Simulation summary

amorphous In-Ga-Zn oxide (In:Ga:Zn = 1:1:4), Zn atom (neighbours O at 1.86, 1.90 and 2.01 Å; nearest metal Zn at 2.76 Å; 1.89 Å from the defect) at an O vacancy (charge +1; the missing O was bonded to 1 In and 3 Zn; nearest metals Zn at 1.7 Å, Zn at 1.7 Å, Zn at 1.9 Å, In at 2.4 Å and Ga at 3.6 Å) / LAK on r²SCAN geometries (remark: not checked against measurements; a learned potential made the glass; the isotropic part lacks core polarization; this form is never the stable one in HSE06) / Fermi contact term a_iso for ⁶⁷Zn 19.1 MHz / smallest-magnitude principal value of the ⁶⁷Zn hyperfine tensor 7.7 MHz / intermediate-magnitude principal component of the zinc-67 hyperfine interaction 19.1 MHz / ⁶⁷Zn hyperfine coupling A_zz (largest-magnitude principal value) 30.5 MHz
gaseous GeH2(thf), name: dihydrido(tetrahydrofuran)germanium / ωB97X-D3(BJ) / zero-point energy 3.644 eV